DFT results

Formula, Symmetry, System, Method, Remark, Volume strain εV [%]
AlCl3, R-3, at 3 GPa, HSE06+D3, -, -11.94
SrBi2ZrO6, R3, at 4 GPa, DFT-r2SCAN, -, -5.052
Fe3CoMn2, P4/mmm, at 10 GPa, DFT-PBEsol, doubtful, -3.990
β-Si3N4, -, at 9 GPa, DFT-r2SCAN, -, -3.269
GaSF, R3m, at 4 GPa, HSE06+D3, -, -9.376
AgAuAl2O4, P-6m2, at 2.5 GPa, DFT-r2SCAN, -, -1.319
VAu, P4/nmm, at 8 GPa, DFT-r2SCAN, -, -4.009
1T-HfS2, P-3m1, at 4 GPa, r²SCAN+D3(BJ), -, -8.257